Relaxed structures from a DFT study of these cases:
- an N vacancy with added H near the interface of Si3N4 on the polar faces of Al0.25Ga0.75N
- an N vacancy near the interface of Si3N4 on the polar faces of Al0.25Ga0.75N

They can include metastable forms and reference structures, such as a clean host or a free molecule. Learned potentials proposed many of the starting structures, and made any amorphous part.

A periodic cell (Al20Ga55H22N145Si50), relaxed in r2SCAN:
292
Lattice="11.4786 0 0 -0.4415 11.4701 0 -0.3003 -0.2072 23.7841" pbc="T T T"
H 7.223 10.335 0.01
N 10.186 1.195 0.471
N 0.034 6.622 0.545
N 9.167 4.402 0.681
N 6.976 1.981 0.774
N 3.824 2.712 0.826
N 0.742 3.513 0.835
N 6.08 5.027 0.761
N 2.106 8.896 0.833
N 10.544 9.677 0.811
N 4.298 11.073 0.767
N 1.619 0.414 0.934
N 3.086 5.803 0.933
N 8.287 7.369 0.911
N 5.224 8.04 0.898
N 7.448 10.423 0.991
Ga 8.725 2.496 1.239
Ga 10.124 7.854 1.326
Al 9.229 10.965 1.302
Ga 6.521 0.283 1.423
Ga 3.344 0.891 1.425
Al 0.39 1.675 1.355
Ga 5.675 3.19 1.392
Ga 10.943 4.865 1.4
Ga 7.823 5.57 1.44
Al 4.746 6.268 1.44
Ga 1.779 7.047 1.376
Al 0.82 10.187 1.404
Ga 2.569 4.095 1.45
Ga 6.967 8.633 1.53
Ga 3.881 9.329 1.486
N 8.763 2.522 3.245
N 9.199 10.943 3.218
N 0.332 1.761 3.266
N 5.634 3.329 3.347
N 10.94 4.85 3.308
N 10.075 7.846 3.284
N 0.831 10.081 3.315
N 6.497 0.216 3.364
N 3.462 0.961 3.371
N 2.549 4.063 3.398
N 7.798 5.553 3.361
N 4.794 6.335 3.362
N 1.707 7.116 3.367
N 6.917 8.62 3.438
N 3.864 9.326 3.409
Ga 1.656 0.45 3.913
Ga 10.068 1.248 3.932
Ga 6.968 2.024 3.925
Ga 9.176 4.294 3.947
Al 3.011 5.836 3.926
Ga 10.516 9.655 3.92
Ga 3.874 2.76 3.98
Ga 0.778 3.525 3.966
Al 6.056 5.065 3.965
Ga -0.062 6.615 3.99
Ga 8.301 7.35 3.968
Al 5.182 8.085 4.003
Al 2.104 8.86 3.991
Ga 7.425 10.443 3.956
Ga 4.311 11.15 4.023
N 6.062 5.058 5.848
N 1.652 0.472 5.883
N 10.057 1.244 5.881
N 6.946 1.977 5.891
N 3.853 2.764 5.921
N 0.734 3.562 5.92
N 9.217 4.316 5.895
N 2.953 5.86 5.85
N -0.074 6.573 5.941
N 8.291 7.375 5.904
N 5.142 8.143 5.88
N 2.118 8.86 5.894
N 10.493 9.663 5.87
N 7.38 10.475 5.905
N 4.324 11.141 5.971
Al 6.5 0.233 6.514
Ga 0.343 1.754 6.549
Ga 8.721 2.516 6.503
Ga 5.625 3.277 6.529
Ga 2.53 4.066 6.523
Al 10.942 4.821 6.531
Ga 7.83 5.568 6.486
Ga 4.73 6.334 6.514
Al 1.672 7.107 6.503
Ga 10.068 7.888 6.528
Ga 6.926 8.664 6.482
Al 3.845 9.381 6.516
Ga 0.786 10.157 6.542
Ga 9.171 10.933 6.527
Ga 3.411 0.978 6.557
N 6.473 0.249 8.412
N 8.708 2.527 8.44
N 10.942 4.822 8.433
N 7.773 5.567 8.417
N 1.655 7.11 8.4
N 6.874 8.662 8.418
N 3.856 9.352 8.405
N 3.368 1.021 8.516
N 0.367 1.725 8.515
N 5.577 3.311 8.482
N 2.566 4.029 8.482
N 4.771 6.337 8.473
N 10.036 7.934 8.47
N 0.787 10.205 8.512
N 9.163 10.942 8.475
Ga 9.145 4.332 9.031
Ga 8.23 7.385 8.976
Al 5.158 8.116 9.015
Ga 7.369 10.448 9.045
Ga 10.037 1.264 9.098
Ga 6.929 2.029 9.076
Al 3.848 2.775 9.105
Ga 0.8 3.537 9.131
Al 6.055 5.056 9.051
Ga 2.965 5.835 9.102
Ga -0.119 6.641 9.067
Ga 2.092 8.875 9.113
Ga 4.253 11.156 9.061
Al 1.66 0.471 9.153
Ga 10.497 9.715 9.18
N 6.079 5.036 10.945
N 8.192 7.425 10.868
N 5.129 8.121 10.898
N 10.016 1.34 11.039
N 6.984 2.025 11.036
N 3.85 2.781 10.999
N 9.137 4.342 10.957
N -0.148 6.713 11.013
N 7.364 10.483 10.987
N 4.201 11.073 11.005
N 1.612 0.463 11.062
N 0.784 3.52 11.125
N 2.902 5.875 11.055
N 2.104 8.822 11.087
N 10.482 9.798 11.208
Ga 10.92 4.886 11.511
Ga 6.896 8.68 11.514
Ga 6.394 0.241 11.558
Al 0.302 1.729 11.641
Al 8.726 2.605 11.588
Ga 5.615 3.259 11.642
Ga 7.813 5.672 11.578
Ga 4.736 6.312 11.554
Ga 9.889 8.008 11.649
Al 3.853 9.293 11.599
Ga 3.393 0.986 11.718
Al 1.58 7.092 11.698
Ga 9.057 11.083 11.733
Ga 2.577 4.079 11.8
Ga 0.875 10.14 11.849
H 0.198 1.51 13.219
H 3.464 1.057 13.275
N 6.13 0.08 13.422
N 8.872 2.912 13.403
N 5.094 6.203 13.449
N 6.721 8.826 13.428
N 10.868 5.052 13.457
N 8.294 5.906 13.455
N 1.373 7.09 13.59
N 3.955 8.71 13.57
N 5.573 3.207 13.664
N 2.985 4.342 13.674
N 8.87 -0.098 13.753
H 0.049 4.339 13.793
Si 9.166 7.39 13.823
N 1.491 9.769 13.822
H 6.555 3.401 13.894
Si 9.175 4.524 13.931
Si 5.467 7.754 14.027
H 4.093 9.659 13.955
Si 6.841 10.471 14.062
Si 4.616 4.704 14.192
Si -0.158 6.632 14.256
Si 2.339 8.306 14.34
H 9.207 10.954 14.286
H 0.515 2.57 14.352
Si 5.781 1.314 14.571
Si 8.679 1.658 14.61
N 0.611 3.316 15.054
Si 2.228 3.874 15.131
Si 0.901 10.57 15.13
N 1.515 0.766 15.393
N 7.201 1.679 15.358
H 9.209 9.125 15.443
N 9.262 4.332 15.603
N 8.777 8.184 15.599
N 10.673 10.569 15.593
N 10.074 1.784 15.724
N 3.41 2.706 15.698
N 5.796 7.647 15.738
N 6.628 10.198 15.749
N 4.684 0.424 15.774
N 4.755 4.82 15.936
Si 10.631 3.398 16.02
N -0.252 6.704 16.002
N 2.861 8.017 16.016
Si -0.128 0.771 16.13
Si 3.045 1.148 16.133
H 9.143 5.124 16.215
N 2 5.2 16.288
Si 7.092 8.638 16.275
Si 4.447 7.906 16.744
Si 4.589 3.311 16.826
Si 9.992 7.567 16.842
N 1.357 10.012 16.769
Si 5.329 10.873 16.753
H 6.468 2.075 16.911
Si 3.51 5.369 17.056
Si 0.575 5.631 17.108
Si -0.271 10.204 17.224
N 4.32 9.547 17.385
N 11.083 4.131 17.493
Si 2.581 9.138 17.465
N 5.724 2.335 17.599
H 6.832 6.03 17.681
N 2.624 1.337 17.785
N -0.115 0.315 17.881
N 9.405 6.434 17.944
N 4.125 6.679 17.949
N 10.432 8.895 17.866
N 6.905 0.093 18.037
N 7.18 8.745 17.984
N 3.55 3.983 18.054
H 2.069 0.606 18.201
H 8.78 2.075 18.423
N 0.636 6.666 18.52
Si 7.937 5.968 18.65
Si 7.426 10.345 18.739
Si 2.705 2.72 18.782
Si 10.061 3.83 18.922
Si 5.959 1.258 18.999
N 9.621 2.156 18.994
N 8.366 4.407 19.191
N 2.129 8.823 19.202
Si 10.382 0.663 19.298
Si 10.578 6.458 19.267
N 9.027 10.633 19.379
Si 6.533 8.11 19.561
Si 10.161 9.271 19.556
Si 4.313 6.258 19.678
N 5.005 -0.076 19.804
N 1.321 3.011 19.812
Si 1.64 7.243 19.84
N 3.815 2.296 19.995
N 5.457 4.885 20.023
N 10.918 4.918 19.956
N 7.521 6.846 20.096
N 4.927 7.914 20.116
N 6.419 2.453 20.242
N 2.611 5.843 20.15
N 9.928 7.736 20.195
N 6.671 9.733 20.16
Si 7.126 4.021 20.297
N 2.165 0.299 20.36
Si 1.752 10.046 20.449
Si 1.139 4.625 20.476
N 0.007 9.864 20.517
Si 3.799 0.732 20.643
Si 4.914 3.352 20.612
Si 4.809 9.73 20.648
Si 1.151 1.582 20.902
N 11.009 0.926 21.002
H -0.345 10.689 21.02
Si 8.709 7.349 21.335
H 0.21 8.222 21.417
N 0.736 7.348 21.451
N 3.168 9.858 21.532
Si 7.282 10.078 21.768
N 8.385 0.267 21.999
N 7.358 4.312 22.035
N 0.784 4.811 22.187
N 9.557 6.011 22.224
N 8.226 8.731 22.173
H 7.573 0.817 22.304
N 4.086 0.931 22.325
N 4.519 3.639 22.265
N 5.555 10.142 22.252
Si 9.815 1.247 22.377
N 1.677 2.284 22.392
N 10.111 3.023 22.378
H 5.484 6.137 22.384
Si -0.15 6.225 22.518
Si 8.961 4.39 22.694
Si 5.769 4.746 22.791
Si 4.068 10.819 22.805
Si 3.432 2.404 22.89
Si 0.374 3.332 22.897
H 1.88 8.663 23.596
H 10.189 9.442 23.571
H 7.931 7.321 23.684
H 4.951 7.89 23.661

A periodic cell (Al20Ga55H22N145Si50), relaxed in r2SCAN:
292
Lattice="11.4786 0 0 -0.4415 11.4701 0 -0.3003 -0.2072 23.7841" pbc="T T T"
H 7.234 10.331 0.009
N 10.188 1.197 0.473
N 0.036 6.623 0.547
N 9.17 4.403 0.682
N 6.979 1.982 0.781
N 3.826 2.712 0.827
N 0.744 3.515 0.836
N 6.083 5.028 0.762
N 2.109 8.897 0.834
N 10.547 9.678 0.812
N 4.301 11.073 0.765
N 1.622 0.415 0.94
N 3.088 5.804 0.941
N 8.29 7.37 0.912
N 5.228 8.041 0.9
N 7.451 10.423 0.992
Ga 8.731 2.497 1.236
Ga 10.126 7.854 1.324
Al 9.232 10.967 1.3
Ga 6.523 0.281 1.419
Ga 3.349 0.891 1.422
Al 0.391 1.677 1.353
Ga 5.677 3.192 1.391
Ga 2.57 4.094 1.45
Ga 10.946 4.867 1.399
Ga 7.826 5.57 1.44
Al 4.75 6.268 1.441
Ga 1.78 7.048 1.375
Al 0.822 10.187 1.404
Ga 6.97 8.633 1.53
Ga 3.885 9.33 1.484
N 8.767 2.523 3.247
N 9.202 10.943 3.22
N 0.335 1.761 3.268
N 5.637 3.329 3.349
N 10.944 4.85 3.311
N 10.078 7.846 3.286
N 0.835 10.08 3.316
N 6.501 0.214 3.364
N 3.466 0.96 3.372
N 2.552 4.063 3.4
N 7.802 5.552 3.364
N 4.798 6.335 3.365
N 1.71 7.117 3.369
N 6.921 8.62 3.44
N 3.868 9.326 3.411
Ga 1.659 0.45 3.91
Ga 10.072 1.248 3.931
Ga 6.972 2.023 3.92
Ga 9.18 4.293 3.947
Al 3.015 5.836 3.922
Ga 10.519 9.655 3.918
Ga 3.877 2.76 3.979
Ga 0.781 3.525 3.965
Al 6.061 5.064 3.966
Ga -0.059 6.615 3.989
Ga 8.305 7.35 3.968
Al 5.186 8.086 4.003
Al 2.108 8.86 3.991
Ga 7.429 10.443 3.955
Ga 4.315 11.15 4.021
N 1.656 0.471 5.884
N 10.062 1.242 5.883
N 6.951 1.975 5.891
N 3.857 2.763 5.922
N 0.739 3.562 5.922
N 9.221 4.315 5.9
N 6.067 5.057 5.852
N 2.957 5.859 5.851
N -0.07 6.573 5.943
N 8.295 7.374 5.907
N 5.147 8.143 5.882
N 2.122 8.86 5.896
N 10.497 9.663 5.87
N 7.385 10.474 5.907
N 4.329 11.141 5.972
Al 6.505 0.231 6.514
Ga 0.348 1.753 6.549
Ga 8.725 2.512 6.501
Ga 5.629 3.273 6.524
Ga 2.535 4.066 6.522
Al 10.948 4.821 6.531
Ga 7.835 5.568 6.486
Ga 4.732 6.334 6.511
Al 1.676 7.107 6.503
Ga 10.073 7.888 6.526
Ga 6.931 8.663 6.482
Al 3.848 9.381 6.515
Ga 0.789 10.157 6.542
Ga 9.176 10.931 6.528
Ga 3.415 0.977 6.555
N 6.479 0.245 8.413
N 8.713 2.521 8.443
N 10.95 4.822 8.437
N 7.779 5.567 8.425
N 1.659 7.109 8.403
N 6.88 8.66 8.422
N 3.861 9.35 8.406
N 3.372 1.019 8.517
N 0.372 1.724 8.518
N 5.581 3.305 8.48
N 2.572 4.031 8.485
N 4.774 6.336 8.472
N 10.042 7.935 8.471
N 0.789 10.204 8.514
N 9.17 10.938 8.478
Ga 9.156 4.323 9.017
Al 6.053 5.051 9.036
Ga 8.241 7.392 8.973
Al 5.162 8.114 9.013
Ga 7.377 10.447 9.05
Ga 10.044 1.256 9.101
Ga 6.932 2.023 9.076
Al 3.852 2.772 9.104
Ga 0.808 3.535 9.13
Ga 2.97 5.837 9.105
Ga -0.115 6.645 9.07
Ga 2.095 8.876 9.114
Ga 4.258 11.155 9.061
Al 1.665 0.468 9.154
Ga 10.502 9.712 9.191
N 6.083 5.027 10.935
N 8.205 7.421 10.877
N 5.134 8.117 10.898
N 10.023 1.332 11.042
N 6.989 2.019 11.038
N 3.854 2.781 10.999
N 9.15 4.333 10.956
N -0.15 6.717 11.018
N 7.375 10.476 10.993
N 4.208 11.07 11.005
N 1.617 0.462 11.063
N 0.791 3.521 11.13
N 2.912 5.88 11.064
N 2.105 8.822 11.085
N 10.487 9.791 11.22
Ga 10.935 4.888 11.499
Ga 7.827 5.653 11.48
Ga 6.896 8.677 11.52
Ga 6.401 0.23 11.566
Al 0.308 1.725 11.644
Al 8.731 2.589 11.583
Ga 5.617 3.248 11.644
Ga 4.75 6.312 11.556
Al 3.852 9.29 11.595
Ga 3.398 0.983 11.719
Al 1.579 7.097 11.703
Ga 9.885 8.012 11.691
Ga 2.586 4.082 11.803
Ga 9.066 11.075 11.758
Ga 0.88 10.141 11.862
H 0.202 1.511 13.22
H 3.472 1.059 13.274
N 6.141 0.06 13.426
N 8.881 2.891 13.4
N 10.804 5.098 13.44
N 6.713 8.809 13.428
N 8.239 5.892 13.479
N 5.168 6.192 13.454
N 1.343 7.103 13.59
N 3.934 8.7 13.563
N 5.576 3.213 13.659
N 2.992 4.368 13.674
N 8.887 -0.12 13.772
H -0.011 4.39 13.813
N 1.492 9.786 13.82
H 6.559 3.373 13.903
Si 9.193 4.478 13.94
H 7.303 5.888 13.9
Si 9.149 7.53 13.945
H 4.074 9.649 13.948
Si 5.438 7.775 14.043
Si 6.854 10.454 14.081
Si 4.619 4.7 14.2
H 0.505 2.601 14.33
Si -0.19 6.67 14.271
H 9.206 10.909 14.326
Si 2.315 8.315 14.35
Si 5.79 1.284 14.583
Si 8.695 1.628 14.617
N 0.594 3.368 15.011
Si 2.223 3.894 15.129
Si 0.9 10.596 15.127
N 7.211 1.679 15.349
N 1.529 0.795 15.384
N 9.247 4.335 15.608
N 8.671 7.988 15.615
N 10.683 10.607 15.565
N 10.087 1.799 15.721
N 3.408 2.723 15.694
N 5.764 7.663 15.737
N 4.688 0.426 15.776
N 6.624 10.177 15.753
N 4.762 4.827 15.939
Si 10.633 3.408 16.026
N -0.275 6.709 16.002
N 2.846 8.027 16.017
Si -0.117 0.78 16.131
Si 3.05 1.162 16.133
H 9.157 5.152 16.197
N 1.999 5.214 16.286
Si 7.14 8.6 16.251
Si 4.587 3.318 16.829
Si 9.903 7.576 16.792
Si 4.434 7.92 16.75
N 1.336 10.019 16.761
Si 5.333 10.856 16.755
H 6.466 2.078 16.913
Si 3.507 5.376 17.06
Si 0.569 5.657 17.103
Si -0.311 10.193 17.186
N 4.301 9.556 17.389
N 11.09 4.138 17.49
Si 2.561 9.151 17.463
N 5.722 2.339 17.598
H 6.838 6.028 17.685
N 2.624 1.345 17.783
N 10.399 8.889 17.841
N -0.123 0.31 17.871
N 6.903 0.092 18.032
N 9.417 6.426 17.951
N 4.12 6.686 17.951
N 7.177 8.741 17.977
N 3.547 3.988 18.054
H 2.057 0.614 18.185
H 8.777 2.087 18.442
N 0.646 6.676 18.517
Si 7.948 5.969 18.65
Si 7.426 10.339 18.726
Si 2.703 2.724 18.785
Si 10.065 3.84 18.924
Si 5.961 1.256 18.998
N 9.631 2.164 18.994
N 8.369 4.406 19.194
N 2.13 8.828 19.2
Si 10.383 0.662 19.289
Si 10.582 6.473 19.255
N 9.023 10.637 19.375
Si 10.159 9.272 19.531
Si 6.538 8.111 19.55
Si 4.314 6.264 19.68
N 5.007 -0.072 19.805
N 1.319 3.016 19.814
Si 1.643 7.249 19.838
N 3.814 2.3 19.997
N 5.457 4.887 20.025
N 10.925 4.931 19.954
N 7.523 6.847 20.097
N 4.931 7.916 20.114
N 6.419 2.455 20.24
N 2.614 5.848 20.156
N 9.932 7.744 20.194
N 6.672 9.735 20.154
Si 7.127 4.023 20.296
N 2.166 0.305 20.36
Si 1.749 10.051 20.442
Si 1.14 4.632 20.475
N 0.006 9.868 20.497
Si 3.799 0.735 20.642
Si 4.915 3.354 20.612
Si 4.812 9.729 20.643
Si 1.15 1.585 20.902
N 11.009 0.928 21.001
H -0.352 10.684 21.008
Si 8.711 7.356 21.329
H 0.206 8.226 21.411
N 0.738 7.355 21.453
N 3.168 9.862 21.528
Si 7.285 10.079 21.761
N 8.386 0.269 21.999
N 7.359 4.312 22.036
N 0.787 4.816 22.189
N 9.558 6.015 22.224
N 8.226 8.733 22.176
N 5.557 10.143 22.25
H 7.574 0.819 22.302
N 4.088 0.933 22.326
N 4.522 3.64 22.267
Si 9.817 1.249 22.369
N 1.677 2.286 22.393
N 10.112 3.026 22.379
H 5.486 6.139 22.387
Si -0.149 6.229 22.514
Si 8.964 4.394 22.692
Si 5.772 4.747 22.791
Si 4.07 10.819 22.8
Si 3.433 2.406 22.888
Si 0.376 3.336 22.896
H 1.881 8.664 23.596
H 10.19 9.443 23.572
H 7.934 7.323 23.685
H 4.955 7.89 23.663

A periodic cell (Al20Ga55H22N145Si50), relaxed in r2SCAN:
292
Lattice="11.4786 0 0 -0.4415 11.4701 0 -0.3003 -0.2072 23.7841" pbc="T T T"
H 7.227 10.338 0.009
N 10.187 1.198 0.474
N 0.036 6.624 0.547
N 9.169 4.403 0.681
N 6.978 1.984 0.778
N 3.826 2.714 0.826
N 0.744 3.515 0.837
N 6.081 5.029 0.76
N 2.107 8.899 0.835
N 10.546 9.679 0.813
N 4.3 11.075 0.766
N 1.621 0.417 0.941
N 3.086 5.806 0.94
N 8.288 7.371 0.91
N 5.226 8.042 0.899
N 7.449 10.426 0.991
Ga 8.729 2.498 1.236
Ga 10.125 7.855 1.323
Al 9.23 10.968 1.3
Ga 6.522 0.284 1.42
Ga 3.347 0.893 1.423
Al 0.39 1.678 1.355
Ga 5.676 3.193 1.391
Ga 10.944 4.867 1.399
Ga 7.825 5.572 1.438
Al 4.748 6.27 1.44
Ga 1.779 7.05 1.376
Al 0.82 10.189 1.406
Ga 2.569 4.096 1.45
Ga 6.969 8.636 1.528
Ga 3.883 9.332 1.485
N 8.764 2.526 3.247
N 9.2 10.947 3.219
N 0.332 1.764 3.269
N 5.634 3.332 3.348
N 10.942 4.854 3.31
N 10.076 7.849 3.285
N 0.832 10.083 3.318
N 6.498 0.219 3.365
N 3.463 0.964 3.372
N 2.55 4.066 3.401
N 7.799 5.555 3.362
N 4.795 6.338 3.365
N 1.708 7.12 3.37
N 6.918 8.624 3.438
N 3.865 9.33 3.411
Ga 1.657 0.454 3.911
Ga 10.069 1.252 3.932
Ga 6.97 2.028 3.922
Ga 9.177 4.297 3.947
Al 3.012 5.839 3.924
Ga 10.516 9.658 3.919
Ga 3.875 2.763 3.98
Ga 0.778 3.529 3.966
Al 6.058 5.068 3.965
Ga -0.062 6.618 3.99
Ga 8.302 7.353 3.966
Al 5.184 8.089 4.002
Al 2.105 8.864 3.993
Ga 7.426 10.447 3.955
Ga 4.313 11.154 4.022
N 6.064 5.062 5.849
N 1.652 0.477 5.885
N 10.057 1.247 5.883
N 6.947 1.982 5.892
N 3.855 2.768 5.923
N 0.734 3.567 5.923
N 9.218 4.32 5.897
N 2.953 5.864 5.854
N -0.074 6.578 5.943
N 8.292 7.379 5.903
N 5.144 8.148 5.881
N 2.118 8.864 5.898
N 10.492 9.667 5.87
N 7.381 10.48 5.905
N 4.325 11.147 5.972
Al 6.502 0.238 6.513
Ga 0.342 1.758 6.549
Ga 8.722 2.52 6.504
Ga 5.627 3.281 6.529
Ga 2.531 4.068 6.521
Al 10.942 4.827 6.533
Ga 7.832 5.573 6.486
Ga 4.732 6.338 6.511
Al 1.67 7.111 6.505
Ga 10.067 7.892 6.527
Ga 6.929 8.668 6.481
Al 3.847 9.387 6.512
Ga 0.783 10.162 6.54
Ga 9.171 10.937 6.528
Ga 3.411 0.982 6.556
N 6.476 0.255 8.412
N 8.709 2.531 8.443
N 10.944 4.831 8.439
N 7.775 5.573 8.418
N 1.652 7.116 8.411
N 6.875 8.668 8.418
N 3.858 9.36 8.403
N 3.367 1.026 8.518
N 0.366 1.731 8.518
N 5.577 3.316 8.486
N 2.566 4.032 8.484
N 4.773 6.343 8.472
N 10.035 7.939 8.47
N 0.781 10.21 8.515
N 9.164 10.945 8.476
Ga 9.146 4.336 9.032
Ga 8.231 7.391 8.981
Al 5.16 8.123 9.011
Ga 7.372 10.453 9.048
Ga 10.035 1.266 9.102
Ga 6.93 2.034 9.08
Al 3.849 2.779 9.105
Ga 0.797 3.543 9.13
Al 6.059 5.062 9.051
Ga 2.971 5.836 9.09
Ga -0.13 6.65 9.077
Ga 2.094 8.889 9.097
Ga 4.258 11.165 9.058
Al 1.657 0.476 9.15
Ga 10.489 9.713 9.189
N 6.083 5.046 10.945
N 8.191 7.431 10.87
N 5.125 8.13 10.894
N 10.015 1.341 11.043
N 6.985 2.033 11.042
N 3.85 2.784 11.005
N 9.144 4.346 10.956
N -0.153 6.73 11.037
N 7.367 10.488 10.99
N 4.206 11.084 11.002
N 1.609 0.465 11.062
N 0.782 3.526 11.129
N 2.905 5.875 11.053
N 2.107 8.839 11.084
N 10.472 9.795 11.214
Ga 10.917 4.894 11.522
Ga 4.747 6.324 11.548
Ga 6.896 8.685 11.514
Ga 6.402 0.245 11.566
Al 0.297 1.733 11.643
Al 8.729 2.611 11.591
Ga 5.62 3.272 11.647
Ga 7.823 5.679 11.584
Al 1.59 7.111 11.611
Al 3.861 9.309 11.594
Ga 3.393 0.984 11.717
Ga 9.849 8.024 11.725
Ga 2.576 4.07 11.787
Ga 0.851 10.142 11.829
Ga 9.056 11.087 11.757
H 0.207 1.517 13.22
H 3.453 1.038 13.274
N 6.139 0.057 13.427
N 8.888 2.914 13.403
N 8.297 5.909 13.447
N 5.058 6.23 13.449
N 6.731 8.815 13.425
N 10.881 5.066 13.472
N 1.495 6.983 13.617
N 3.968 8.752 13.571
N 5.55 3.241 13.654
N 2.937 4.425 13.694
N 8.886 -0.109 13.765
H 0.046 4.345 13.827
H 2.03 6.086 13.764
N 1.406 9.668 13.83
H 6.528 3.427 13.904
Si 9.164 4.531 13.937
Si 9.073 7.449 13.915
H 4.133 9.704 13.944
Si 5.471 7.769 14.042
Si 6.864 10.457 14.079
Si 4.612 4.728 14.2
Si -0.232 6.643 14.286
H 9.203 10.919 14.319
H 0.511 2.567 14.355
Si 2.396 8.35 14.376
Si 5.795 1.28 14.585
Si 8.696 1.652 14.608
N 0.609 3.309 15.062
Si 0.878 10.546 15.134
Si 2.223 3.858 15.16
N 7.21 1.687 15.345
N 1.547 0.744 15.365
N 9.263 4.338 15.606
N 8.683 7.98 15.608
N 10.672 10.597 15.577
N 10.083 1.788 15.726
N 3.42 2.701 15.68
N 5.777 7.661 15.738
N 4.695 0.411 15.775
N 6.635 10.173 15.752
N 4.748 4.827 15.937
Si 10.624 3.4 16.031
N -0.262 6.712 16.007
N 2.868 8.016 16.023
Si -0.111 0.773 16.123
Si 3.058 1.137 16.124
H 9.128 5.133 16.214
Si 7.16 8.591 16.245
N 1.994 5.209 16.285
Si 4.59 3.314 16.822
Si 9.9 7.578 16.789
Si 4.459 7.916 16.76
N 1.331 9.986 16.767
Si 5.347 10.848 16.755
H 6.469 2.077 16.91
Si 3.505 5.373 17.064
Si 0.562 5.645 17.113
Si -0.315 10.19 17.198
N 4.309 9.551 17.393
N 11.089 4.133 17.497
Si 2.57 9.143 17.477
N 5.722 2.335 17.593
H 6.844 6.026 17.682
N 2.619 1.339 17.771
N 10.397 8.884 17.849
N -0.113 0.311 17.872
N 6.908 0.09 18.032
N 3.541 3.977 18.044
N 9.424 6.425 17.951
N 4.121 6.682 17.954
N 7.183 8.74 17.976
H 2.046 0.612 18.173
H 8.783 2.084 18.44
N 0.65 6.672 18.521
Si 7.953 5.967 18.647
Si 7.432 10.337 18.726
Si 2.703 2.714 18.781
Si 10.067 3.837 18.929
Si 5.962 1.253 18.996
N 9.633 2.161 18.997
N 8.372 4.404 19.195
N 2.137 8.822 19.207
Si 10.387 0.661 19.29
Si 10.584 6.472 19.258
N 9.028 10.636 19.377
Si 6.544 8.109 19.55
Si 10.16 9.268 19.537
Si 4.319 6.261 19.685
N 5.009 -0.077 19.804
N 1.323 3.011 19.814
Si 1.646 7.242 19.844
N 3.819 2.294 19.988
N 5.458 4.883 20.021
N 10.928 4.929 19.957
N 7.527 6.843 20.096
N 4.936 7.913 20.115
N 6.421 2.452 20.237
N 2.619 5.843 20.157
N 9.936 7.741 20.2
N 6.676 9.733 20.154
Si 7.129 4.021 20.295
N 2.169 0.302 20.359
Si 1.752 10.048 20.447
Si 1.142 4.627 20.477
N 0.01 9.864 20.5
Si 3.802 0.731 20.641
Si 4.916 3.35 20.608
Si 4.817 9.727 20.644
Si 1.153 1.581 20.903
N 11.012 0.925 21.002
H -0.347 10.684 21.008
Si 8.713 7.351 21.331
H 0.211 8.223 21.413
N 0.742 7.352 21.456
N 3.172 9.861 21.53
Si 7.288 10.076 21.762
N 8.389 0.266 22
N 7.359 4.31 22.035
N 0.789 4.813 22.191
N 9.56 6.011 22.225
N 8.227 8.729 22.177
H 7.576 0.815 22.305
N 4.09 0.932 22.324
N 4.521 3.637 22.263
N 5.56 10.142 22.25
Si 9.818 1.247 22.371
N 1.678 2.284 22.393
N 10.113 3.024 22.379
H 5.483 6.137 22.382
Si -0.148 6.226 22.515
Si 8.964 4.392 22.692
Si 5.771 4.746 22.788
Si 4.072 10.819 22.8
Si 3.434 2.405 22.888
Si 0.377 3.333 22.897
H 1.879 8.665 23.597
H 10.19 9.445 23.572
H 7.932 7.327 23.683
H 4.952 7.892 23.662
